Calculated properties

## CoBPO4(OH)2 [P3121]
r2SCAN+U shifted to the HSE06 gap results
refractive index extrapolated to infinite wavelength: 1.64
electronic part of the relative permittivity (εel): 2.68
589 nm refractive index: 1.65
birefringence in the long-wavelength limit: 0.031
589 nm birefringence: 0.032
Abbe coefficient: 73

## C13H10F3N3O2 [P-1]
r2SCAN+rVV10 results
electron DOS effective mass: 3.4 mₑ
effective DOS Nc (T = 300 K): 1.6e+20 per cm³
energy separation to the next conduction band: 0.01 eV
hole effective mass: 11 mₑ
DOS effective mass m*_DOS (holes): 6.0 mₑ
effective density of states for holes at T = 300 K: 3.6e+20 per cm³

## Sc3MnIr4 [P4/mmm]
DFT-r2SCAN results
electronic density of states N(EF) with SO coupling: 0.34 per eV per atom
cohesive energy including spin-orbit coupling: 6.01 eV atom⁻¹

## Nb4ZnGeC2 [P-6m2]
DFT-r2SCAN results
bare conduction-electron plasma energy Ep: 2.82 eV
minimum unscreened ħω_p over polarizations: 2.39 eV
solar absorptivity of the opaque material: 43 %
light transmittance τv of a 10 nm layer: 25 %
absorptive part ε2 of the interband dielectric function averaged from 800 to 2500 nm: 48

## Au2Ga3Al [P-4m2]
DFT-r2SCAN results
volume-normalised absorption cross-section of a small spherical particle in water over 400–700 nm: 14 μm²/μm³
volume-normalised absorption cross-section of a small spherical particle in water over 700–1350 nm: 3.8 μm²/μm³

## Bi25VO40 [C2]
DFT-r2SCAN results
mean net atomic charge of Bi from Bader analysis: 1.88 e
mean net atomic charge of V from Bader analysis: 2.22 e
mean net atomic charge of O from Bader analysis: -1.23 e

## YPtAl [P21/m]
DFT-r2SCAN results
bare plasma frequency ωpl: 2.94 eV
rms Fermi velocity ⟨v_F²⟩^(1/2): 3.48 ×10⁵ m/s
product of resistivity and mean free path: 21.0 ×10⁻¹⁶ Ω m²
lowest plasma frequency ωp: 1.94 eV
plasma frequency along the direction where it is highest: 4.14 eV
ρ × λ (best axis): 10.7 ×10⁻¹⁶ Ω m²

## Bi4Ta3O14 [C2/c]
DFT-r2SCAN results
theoretical Eg^SOC: 0.00 eV